Computed values

Calculations on Nb3C2S (#194) with r2SCAN meta-GGA yield a free-carrier plasma energy without interband screening of 4.64 eV, a lowest plasmon energy ħω_pl of 23.20 eV, a localised surface plasmon Q factor (−ε1/ε2) for 633 nm light of 0.61, an absorptance averaged over the solar spectrum in the opaque limit of 32 %, a T_lum (film thickness 10 nm) of 20 % and a hyperbolic bandwidth of 0.00 eV.
With r2SCAN meta-GGA, we obtain for BaRh2IrGa4 (#166) a 5p orbital population per Ba atom (occupied states) of 5.9, a barycentre of the filled part of the Ba 5p band referenced to the Fermi energy of -13.62 eV, a 4d orbital population per Rh atom (occupied states) of 8.4, a barycentre of the filled part of the Rh 4d band referenced to the Fermi energy of -2.53 eV, a 5d orbital population per Ir atom (occupied states) of 8.1 and a barycentre of the filled part of the Ir 5d band referenced to the Fermi energy of -3.16 eV.
Calculations on Ba4LaSn3O12 (#229) with r2SCAN meta-GGA yield a L* of 37, an a* of -1, a CIE b* of -4 and a chroma C* of 4.
Calculations on Sr3Cu2In9 (Immm) with r2SCAN meta-GGA yield an average net Bader charge per Sr atom of 1.34 e, an average net Bader charge per Cu atom of -0.36 e and an average net Bader charge per In atom of -0.37 e.
Calculations on Y4Ni3Ge (Pmm2) with r2SCAN meta-GGA yield an enthalpy of formation of -0.53 eV per atom.
With r2SCAN+rVV10, we obtain for LaAgTe2 (P2/m) a hull distance of 68 meV/atom, a cohesive energy per atom of 4.26 eV per atom, a crystal density of 6.24 g cm⁻³ and a formation enthalpy with spin-orbit coupling of -1.157 eV per atom.
With r2SCAN+rVV10, we obtain for C11H12ClNO4 (P-1) an average net Bader charge per C atom of 0.29 e, an average net Bader charge per H atom of 0.31 e, an average net Bader charge per O atom of -1.22 e, an average net Bader charge per N atom of -1.36 e and an average net Bader charge per Cl atom of -0.76 e.
Calculations on Au6Zn (P4/mmm) with r2SCAN meta-GGA yield an avg. Bader vol. (Au) of 19.6 Å3 and an avg. Bader vol. (Zn) of 11.3 Å3.
Calculations on Cs3Eu4Cl12 (#204) with r2SCAN+rVV10 yield a barycentre of the filled part of the Cl 3p band referenced to the Fermi energy of -4.11 eV.
With HSE06 hybrid DFT, we obtain for spinel MgTi2S4 (Fd-3m) a theoretical bandgap of 0.86 eV.
With r2SCAN+rVV10, we obtain for C14H18Br4GeN2 (C2/m) an average net Bader charge per N atom of -1.39 e, an average net Bader charge per H atom of 0.06 e, an average net Bader charge per Ge atom of 1.72 e, an average net Bader charge per C atom of 0.14 e and an average net Bader charge per Br atom of -0.51 e.
Calculations on CrCm2N4 (#62) with r2SCAN meta-GGA yield a hull distance of 0.0 meV/atom, a cohesive energy per atom of 5.51 eV per atom, a crystal density of 10.62 g cm⁻³, a total magnetization of 0.00 μB per formula unit and a formation enthalpy with spin-orbit coupling of -1.180 eV per atom.
With r2SCAN meta-GGA, we obtain for Ac2OsO6 (#14) a maximum spin moment within an atomic sphere of 0.81 μB, a splitting between spin-up and spin-down bands averaged over the top 1 eV of filled states of 0.015 eV and an avg. spin splitting (CBM to CBM + 1 eV) of 0.009 eV.
Calculations on Nd2NiB10 (Pbam) with r2SCAN meta-GGA yield an optical absorption per unit volume of a small spherical particle in water between 400 and 700 nm of 16 μm²/μm³ and an optical absorption per unit volume of a small spherical particle in water between 700 and 1350 nm of 8.4 μm²/μm³.
With r2SCAN meta-GGA, we obtain for Ba2HfNbN4 (#99) a N(EF) including spin-orbit coupling of 0.49 per eV per atom.
Calculations on NiGe2 (#64) with r2SCAN meta-GGA yield a shortest Ni–Ge bond length of 2.47 angstrom.